Crystal	Case	Method	Remark	Result
gaseous RhF(NH2)⁻	triplet, anion of: amidofluororhodium	ωB97X-D3(BJ)	-	ZPE 0.662 eV; min. harmonic vib. freq. 41 1/cm; maximum harmonic vibrational wavenumber 3608 1/cm
gaseous Fe(CO)3⁺	quartet, cation of: tricarbonyliron	ωB97X-D3(BJ)	-	ZPE 0.609 eV; min. harmonic vib. freq. 61 1/cm; maximum harmonic vibrational wavenumber 2314 1/cm
gaseous TeO2F⁺	singlet, rearranged, cation of: fluorodioxotellurium	ωB97X-D3(BJ)	-	ZPE 0.217 eV
gaseous In(OiPr)⁺	doublet, cation of: isopropoxoindium	ωB97X-D3(BJ)	-	ZPE 2.597 eV
gaseous BHMe	name: hydrido(methyl)boron	ωB97X-D3(BJ)	-	ZPE 1.211 eV; min. harmonic vib. freq. 152 1/cm; maximum harmonic vibrational wavenumber 3137 1/cm
gaseous ScMe	name: methylscandium	ωB97X-D3(BJ)	-	ZPE 0.899 eV; min. harmonic vib. freq. 393 1/cm; maximum harmonic vibrational wavenumber 3096 1/cm
gaseous Hf(NCO)4⁺	doublet, cation of: tetrakis(isocyanato)hafnium	ωB97X-D3(BJ)	-	ZPE 1.413 eV
gaseous BBr3(thf)⁻	doublet, in loosely held pieces, anion of: tribromo(tetrahydrofuran)boron	ωB97X-D3(BJ)	-	ZPE 3.367 eV
gaseous LuH3⁺	doublet, rearranged, cation of: lutetium trihydride	ωB97X-D3(BJ)	-	ZPE 0.511 eV
gaseous InMe2(NHMe)	name: dimethyl(methylamido)indium	ωB97X-D3(BJ)	-	ZPE 3.394 eV
gaseous RuMeF2⁺	quintet, cation of: difluoro(methyl)ruthenium	ωB97X-D3(BJ)	a ground state's spin is unsure	ZPE 1.074 eV; min. harmonic vib. freq. 64 1/cm; maximum harmonic vibrational wavenumber 3198 1/cm
gaseous MoOBr⁺	triplet, cation of: bromooxomolybdenum	ωB97X-D3(BJ)	-	ZPE 0.104 eV